Calculated properties

r²SCAN+rVV10 predicts that an m-ZrO<sub>2</sub> (001) slab in vacuum (P21/c, 4 cation layers) (bare surfaces) (remark: not checked against measurements) has a mean effective coordination number CN_eff for cation plane 1 from the top surface and its counterpart from the bottom surface of 4.8 and a mean effective coordination number CN_eff for cation plane 2 from the top surface and its counterpart from the bottom surface of 6.0.
r²SCAN+rVV10 gives a free-standing (010) film of 2 cation layers cut from polar orthorhombic (Pca21) HfO2 (polar axis c, bare) (remark: not checked against measurements) a mean effective coordination number CN_eff for cation plane 1 from the top surface and its counterpart from the bottom surface of 5.3.
r²SCAN+rVV10 predicts that a free-standing (100) film of 6 cation layers cut from antipolar orthorhombic (Pbca) Hf0.5Zr0.5O2 (indexed on a 10.0 × 5.2 × 5.1 Å cell, Hf and Zr in alternate planes, with 2 H2O taken up on each face per 27 Å² cell) (remark: not checked against measurements) has a mean effective coordination number CN_eff for cation plane 1 from the top surface and its counterpart from the bottom surface of 6.8, a mean effective coordination number CN_eff for cation plane 2 from the top surface and its counterpart from the bottom surface of 6.8 and a mean effective coordination number CN_eff for cation plane 3 from the top surface and its counterpart from the bottom surface of 6.9.